DFT results

| compound | case | theory | remark | result |
|---|---|---|---|---|
| amorphous Si₃N₄ with 4.3 NH₂ and 4.3 NH per 100 Å² of surface | reaction CHO2* + H* → H2 + CO2* at a full inhibitor layer of HCOOH (bound by HCOOH + NH2* → CHO2* + NH3; 4.3 per nm²), surface cell area 1.16 nm² | transition-state theory on rev-vdW-DF2//r²SCAN+rVV10 | r2SCAN+rVV10 missed its lab check on layers' densities and losses; its edge-sharing tetrahedra may be unusually reactive; one patch of a glass that a learned potential made; the slab has a lower form | forward activation energy from the Arrhenius equation at 250 °C 3.29 eV; log10 of the first-order rate constant of the forward reaction in s⁻¹ at 250 °C -18.1; base-10 logarithm of the reverse rate coefficient in s⁻¹ at 250 °C 6.2 |
| amorphous SiOₓ with x = 1.5 | - | DD-PBE0 on r²SCAN+rVV10 cells | the glass is a bond-switching model | calculated band gap measured between the tail-state edges 5.84 eV |
| the transition state of the gas-phase reaction Hf(N(CH3)2)3Cp + HOSiH2OSiH2OH → Hf(OSiH2OSiH2OH)(N(CH3)2)2Cp + HN(CH3)2 | singlet path; second reactant: a molecular model of a pair of neighbouring silanols; surface modeled: silica | ωB97X-D3(BJ) | - | breaking hafnium–nitrogen bond distance 2.14 Å; order of the breaking hafnium-nitrogen bond from Mayer analysis 0.81; breaking hydrogen–oxygen bond distance 1.02 Å; order of the breaking hydrogen-oxygen bond from Mayer analysis 0.75; bond-forming Hf···O distance 2.98 Å; forming-bond Hf-O Mayer BO 0.23 |
| the gas-phase dissociative ionization e⁻ + SiCl2(OiPr) → SiCl(OiPr)⁺ + Cl + 2 e⁻ | - | B2GP-PLYP-D3(BJ)//ωB97X-D3(BJ) | not checked against measurements | thermochemical onset at 0 K 11.47 eV |
| amorphous InGaZnO4 (cooled at 3 K/ps) | O atom (neighbours Ga at 1.86 Å (which has 4 O), Ga at 1.91 Å (5 O), Zn at 2.00 Å (4 O)), defect-free, quenched sample 3, 1 eV broadening, energy scale calibrated to ZnO's measured peak | r²SCAN with half a core hole | such values missed their lab check; a learned potential made the glass | E_onset (O K-edge, σ = 0.25 Mb) 532.48 eV; O K-edge XAS centroid (528–548 eV) 539.01 eV; X-ray absorption peak energy Ep (O K edge, 1st of 3 peaks) 535.2 eV; energy of the 2nd of 3 maxima in the oxygen K-edge X-ray absorption spectrum 538.5 eV; energy of the 3rd of 3 absorption maxima at the oxygen K edge 540.4 eV |
| wurtzite AlN with Ca on 8.33% of the cation sites and Ti on 8.33% of the cation sites | (0001) film at 0% biaxial strain, one quasi-random Al40Ca4Ti4N48 cell | PBEsol | the same calculation in r2SCAN+rVV10 missed its lab check | kt^2 9.8 % |
| MoO₂Cl₂ on a suspended single layer of MoS₂ | 0.72 intact molecules per nm² | rev-vdW-DF2//r²SCAN+rVV10 | not checked against measurements | E_ads (negative for stable adsorption) -0.38 eV |
| surface-hydroxylated m-ZrO₂(-111) (4.5 OH_br/nm²) | O atom (in HO2; bonded to O, and to 2 Zr of the surface; accepting an H bond from O) of reacted H2O2 (split into HO2 (on Zr) and H (on O)), θ = 0.75 nm⁻² | r²SCAN ΔSCF on r²SCAN+rVV10 geometries | its lab check passed, but had no case like this; other products may be lower; less sure, as electrons probably drifted into a level that the hole pulls down | O 1s binding energy (referenced to the vacuum level of the adsorbate-free surface, calibrated to one measured line) 536.90 eV; EB(O 1s) − EB(substrate O 1s) 2.24 eV; relaxation contribution to the O 1s chemical shift with respect to the substrate peak 0.55 eV |